Simulation summary

## InGa2Te4 in I-42m, (101) surface, 10.9 Å film
r²SCAN results
mean nearest-neighbour (NN) spacing: 2.663 Å
distance between the top and bottom atomic planes of the slab: 9.810 Å
minimum interatomic distance: 2.645 Å

## germanium monophosphide in R-3m, free-standing 2D crystal, 1L nanosheet
r2SCAN+D3(BJ) results
mean nearest-neighbour (NN) spacing: 2.336 Å
vertical distance between the top and bottom atoms: 4.532 Å
lattice parameter a: 3.619 Å

## VPd2Cu, thin film exposing the (110) face, approximately 8 Å thick, with Au on the outermost Cu sites
PBEsol results
mean nearest-neighbour (NN) spacing: 2.540 Å
vertical distance between the top and bottom atoms: 6.326 Å
substituent–host nearest-neighbor distance in the film: 2.767 Å

## TaRu3 in P63/mmc, (0001) surface, 4.3 Å film
r²SCAN results
mean nearest-neighbour (NN) spacing: 2.536 Å
distance between the top and bottom atomic planes of the slab: 2.060 Å
minimum interatomic distance: 2.536 Å

## NbAu4, thin film exposing the (0001) face, film thickness ~12 Å, {111}-oriented with respect to the parent cubic axes, Ag in place of the outermost Au
PBEsol results
mean nearest-neighbour (NN) spacing: 2.874 Å
vertical distance between the top and bottom atoms: 9.374 Å
substituent–host nearest-neighbor distance in the film: 2.886 Å

## MnTa2F12 in P-1, free-standing 2D crystal, 2 layers thick
r2SCAN+rVV10 results
mean nearest-neighbour (NN) spacing: 1.916 Å
vertical distance between the top and bottom atoms: 15.89 Å
mean layer spacing: 8.350 Å

## TiCo2Al2, thin film exposing the (100) face, approximately 11 Å thick, with Ge on the outermost Al sites
PBEsol results
mean nearest-neighbour (NN) spacing: 2.418 Å
vertical distance between the top and bottom atoms: 10.11 Å
substituent–host nearest-neighbor distance in the film: 2.439 Å

## PdNiZnIn in F-43m, (1 1 0) face, 10.9 Å thin film
r²SCAN results
mean nearest-neighbour (NN) spacing: 2.590 Å
distance between the top and bottom atomic planes of the slab: 9.290 Å
minimum interatomic distance: 2.483 Å